Simulation summary

## CFO$_{3}$Rb$_{3}$ in P6$_{3}$/m, #176
GGA-PBEsol results
remark: doubtful
harmonic mean of the directional hole effective masses: 4.407 m₀

## AsHNaRb in P3m1, #156
r²SCAN results
formation enthalpy: -0.4 eV per atom

## BaCa2SeO6 in R-3
HSE results
D$_{calc}$: 4.607 g/cc
mean nearest-neighbour (NN) spacing: 1.993 angstrom
lattice parameter along the a axis: 5.962 angstrom
c-axis length: 13.79 angstrom
average distance between Ba and its 6 nearest neighbours: 2.623 angstrom
average distance between Ca and its 6 nearest neighbours: 2.392 angstrom

## BaPtH2 in R-3m
SCAN+rVV10 results
formation enthalpy: -0.7 eV per atom

## ordered Cd$_{0.75}$Hg$_{0.25}$S in P$\bar{4}$3m, #215
HSE results
calculated band gap E$_{g}$: 1.6 eV

## LaTiCu2Ga in I-4m2
PET-MAD-S 1.6 (machine-learned potential) results
Hill shear modulus: 33.21 GPa
Young's modulus (Voigt–Reuss–Hill average): 88.76 GPa
single-crystal elastic constant C11: 130.3 GPa
single-crystal elastic constant C12: 78.72 GPa
single-crystal elastic constant C13: 66.33 GPa
single-crystal elastic constant C33: 130.1 GPa

## AgSn$_{2}$Ti$_{6}$ in P$\bar{6}$2m, #189
MACE-MPA-0 (machine-learned potential) results
single-crystal elastic constant C11: 113.5 GPa
single-crystal elastic constant C12: 125.7 GPa
single-crystal elastic constant C13: 88.97 GPa
single-crystal elastic constant C33: 109.8 GPa
single-crystal elastic constant C44: 52.43 GPa

## CdPb2HgSTe3 in Pm
GGA-PBEsol results
mean atomic volume: 35 Å^3/atom

## TaTiW$_{2}$ in Fm$\bar{3}$m, #225
HSE results
remark: doubtful: it includes the strain energy of another functional's geometry
formation enthalpy: 0.0 eV per atom

## GaPSSe3 in P1, +1% biaxial strain in the (001) plane
vdW-DF3-opt1 results
mean atomic volume: 25 Å^3/atom

## MnGa2Al6 in P-62m
GGA-PBEsol results
DOS within ~0.2 eV of E$_{F}$: 0.348 states/eV per atom

## Al$_{2}$Au$_{2}$Sr in I4/mmm, #139
HSE results
calculated band gap E$_{g}$: 0.0 eV

## Ni2Ta4S11O in Cm
r²SCAN results
D$_{calc}$: 5.947 g/cc
mean nearest-neighbour (NN) spacing: 2.227 angstrom
lattice parameter along the a axis: 8.177 angstrom
b-axis length: 8.017 angstrom
c-axis length: 10.32 angstrom
cell angle beta (conventional cell): 92.48 °

## CoInO$_{4}$ in P2$_{1}$/c, #14
HSE results
total magnetic moment per atom: 0.3 μ_B/atom

## NbSb in P2$_{1}$3, #198
optB88-vdW results
calculated band gap E$_{g}$: 0.0 eV

## MoS$_{2}$SnTe$_{2}$ in C2, #5
PET-OMat-S (machine-learned potential) results
mean atomic volume: 38 Å^3/atom

## AgCu$_{2}$Ti in P4mm, #99
r²SCAN results
DOS within ~0.2 eV of E$_{F}$: 0.762 states/eV per atom
mean magnitude of the group velocity on the Fermi surface: 3.782 10⁵ m/s
orientationally averaged unscreened plasma frequency: 5.071 eV
intraband plasma energy for polarisation parallel to the basal plane: 5.388 eV
c-axis Drude plasma frequency: 4.368 eV
⟨ρλ⟩ (orientational average): 8.831 10⁻¹⁶ Ω m²

## CaF2 in Fm-3m, +2% uniaxial strain along [110], other dimensions held
r²SCAN results
static dielectric constant ε$_{0}$: 8
experiment: unstrained CaF2 (fluorite, Fm-3m): static permittivity 6.76 (at 1 MHz)

## Sb3O4Br in P4/mmm
PBEsol+D3 results
Hill shear modulus: 45.19 GPa
Young's modulus (Voigt–Reuss–Hill average): 115.1 GPa
single-crystal elastic constant C11: 166.5 GPa
single-crystal elastic constant C12: 104.3 GPa
single-crystal elastic constant C13: 43.73 GPa

## Pt$_{4}$Ta in I4/m, #87
GGA-PBEsol results
formation enthalpy: -0.6 eV per atom

## Mo$_{2}$NiRh in Pmmm, #47
GGA-PBEsol results
Poisson's ratio (Voigt–Reuss–Hill average): 0.300
v$_{L}$ (polycrystal): 6.444 km s⁻¹
shear sound speed (polycrystalline): 3.444 km s⁻¹
Θ$_{D}$ (elastic): 480.4 K

## NiGa2O4 in P-3m1
r²SCAN+rVV10 results
remark: without LO-TO splitting
maximum zone-center phonon frequency (no LO-TO splitting): 789 1/cm

## tetragonal GaMn$_{3}$, -2% uniaxial strain along [001]
WC results
total magnetic moment per atom: 0.4 μ_B/atom
experiment: unstrained GaMn3 (tetragonal D0_22, I4/mmm): saturation moment per atom 0.25 μB (approximate value)

## Sc2Co3Ga in R-3m, -1% uniaxial strain along [1-100]
PET-OMat-S (machine-learned potential) results
remark: without LO-TO splitting
maximum zone-center phonon frequency (no LO-TO splitting): 333 1/cm

## CuInO$_{3}$SSr$_{2}$ in P4/nmm, #129
AM05 results
mean atomic volume: 16 Å^3/atom

## Cu$_{2}$Ir in P$\bar{3}$m1, #164
PET-MAD-S 1.6 (machine-learned potential) results
remark: without LO-TO splitting
maximum zone-center phonon frequency (no LO-TO splitting): 240 1/cm

## LuYTa2O8 in P2
N12 results
CBM effective mass: 1.99 m₀

## PdTi in Pmma, #51, on the lattice of TiAg
r²SCAN results
DOS within ~0.2 eV of E$_{F}$: 1.149 states/eV per atom
mean magnitude of the group velocity on the Fermi surface: 2.796 10⁵ m/s

## CdI2-type SiS2 in P-3m1, at 4.5 GPa
HSE06+D3(BJ) results
calculated smallest direct gap: 2.887 eV

## MgCdSeTe in Cc
GGA-PBEsol results
harmonic mean of the directional hole effective masses: 0.304 m₀
Hill shear modulus: 13.79 GPa
Young's modulus (Voigt–Reuss–Hill average): 37.42 GPa
Poisson's ratio (Voigt–Reuss–Hill average): 0.357
v$_{L}$ (polycrystal): 3.624 km s⁻¹
shear sound speed (polycrystalline): 1.711 km s⁻¹

## La$_{3}$NOS$_{2}$ in C2/m, #12, +2.25% shear strain between [100] and [010]
r²SCAN+D4 results
calculated smallest direct gap: 2.281 eV

## SiTe2 in I-42d, +1.6% uniaxial strain along [001], other dimensions held
DFT-LDA results
remark: doubtful: it relaxed to a cell whose proportions differ from the given one's by over 8%
elastic strain energy: 0.568 meV/atom
uniaxial stress (+ tensile, − compressive): 0.577 GPa